Calculated properties

the aqueous [Ru(C3H4N2)3(H2O)3]³⁺ ion (octahedral, doublet, ligand bound by 3 ring N, protonated at ring N ×3; ligand, in any protonation state: imidazole) was studied in B3LYP-D4/C-PCM with no outer waters, where its shortest bond length from Ru to the ligand's ring N equals 2.010 Å, its longest bond length from Ru to the ligand's ring N equals 2.044 Å, its shortest ruthenium–water bond length equals 2.107 angstrom and its length of the longest ruthenium–water bond equals 2.143 angstrom.